First-principles data

hydroxylated alpha-phase Al2O3 (0001) with 15.3 × 10¹⁴ bridging OH groups per cm², surface Al atom (bonded to 5 O, and to O of the adsorbate; 0.9 Å below the adsorbate-free surface's top heavy atom) beside the adsorbed product of the step OH* + CF3COOH → O2CCF3* + H2O, adsorbate coverage of 0.73 per nm² / r2SCAN ΔSCF on r2SCAN+rVV10 geometries (remark: its lab check passed, but had no case like this; the product may have lower forms) / ΔE_B(Al 2p3/2) relative to the substrate line: 0.26 eV / Al 2p3/2 core-level shift excluding final-state screening, relative to the same line of the substrate: 0.08 eV / final-state contribution to the Al 2p3/2 core-level shift relative to the substrate peak: 0.18 eV
rhombohedral YOF (R-3m), Hf on Y's site / DD-RSH-CAM (remark: spin-orbit coupling matters here, and is left out; less sure for a partly filled d or f shell; a charge may not be stable; the host's gap may be too wide; this method missed its lab check) / (+/0) donor level above the valence band: 7.15 eV / (+/0) donor level below the conduction band: 1.37 eV